crystal & space group & system & theory & remark & E$_{rel}$ (reference: R3m ordering, 14% unlike pairs) [meV per atom] \\
\hline
ordered CdS$_{0.2}$Se$_{0.2}$Te$_{0.6}$ & #160 & R3m-ordered, unlike-pair fraction 21% & hybrid DFT (HSE06) & doubtful: it includes the strain energy of another functional's geometry & 0.600 \\